Formula & Space group & Case & observed & Functional & Remark & Calculated band gap [eV] \\
\hline
scandium aluminum antimonide ScAlSb2 & P63mc & - & - & HSE & - & 0.36 \\
AsNbP & Cm & - & - & HISS & doubtful: so small a gap may close between the k-points & 0.08 \\
tetragonal CaO4W & - & - & - & HSE & - & 5.74 \\
Ag2CdGaInZn & Pm & (2,2) superlattice & - & HSE & - & 0.00 \\
sodium niobium oxide NaNbO3 & Pm-3m & - & optical gap 3.29 eV (cubic, powder, polymerised gel synthesis, UV-visible absorption) & BEEF-vdW & - & 1.78 \\
lithium cobalt iridium silicide LiCoIrSi & F-43m & (1,1) superlattice & - & LDA & - & 0.00 \\
rutile NbO2 & P42/mnm & - & NbO2 (I41/a): band gap 0.88 eV & HSE & - & 0.00 \\
1T-VTe2 & P-3m1 & - & - & HSEsol & - & 0.00 \\
Ti2CrCo intermetallic & P4/mmm & - & - & MVS & - & 0.00 \\
FeCo2Ni2Pt intermetallic & Amm2 & (1,1) superlattice & - & GAM & - & 0.00 \\
As2CdHgP2 & C2 & (1,1) superlattice & - & HSE & - & 0.46 \\
HMgPSr & P-6m2 & - & - & DD-RSH-CAM & doubtful: the cell's symmetry or starting geometry may have kept it from a lower structure & 2.38 \\